Computed values

With r2SCAN+rVV10, we obtain for WCl₅ adsorbed at a hydroxylated wurtzite ZnO(0001) surface bearing 5.6 OH in bridging sites per nm² (adsorbed without dissociation, 0.92/nm²) (remark: the slab has an unscreened polarization field; at best metastable, as a reacted form is lower in r2SCAN+rVV10; a bond of the surface opens) a shortest Cl_ads–Zn_surf bond distance of 2.33 Å, a shortest W_ads–O_surf bond distance of 1.75 Å, a shortest H···Cl hydrogen-bond distance (surface O-H donor) of 2.17 Å and a largest W-Cl bond length change, adsorbed minus free molecule of 0.282 Å.